We ran LDA on ordered Cd0.25Hg0.75HBr (space group P1, #1) (remark: doubtful: it includes the strain energy of another functional's geometry) and found that its enthalpy of mixing ΔH_mix from the P1 end members HgHBr and CdHBr is -16.35 meV per atom.